Computed values

Formula; Case; Functional; Remark; Ea(molecular desorption, 250 °C) in the Arrhenius rate law [eV]; log10[k_des,mol (s⁻¹)] at 150 °C; log10[k_des,mol (s⁻¹)] at 250 °C; log10[k_des,mol (s⁻¹)] at 350 °C
amorphous SiO2 film surface with an areal OH density of 4.1/nm²; "RuO4 adsorbed on a full inhibitor layer of acetic acid (bound by AcOH + OH* → C2H3O2* + H2O; 3.4 per nm²), cell footprint 1.45 nm²"; transition-state theory on optB88-vdW//r2SCAN+rVV10; "not checked against measurements; one patch of a glass that a learned potential made; the slab has a lower form; with estimated vibrations"; 0.51; 9.2; 10.4; 11.2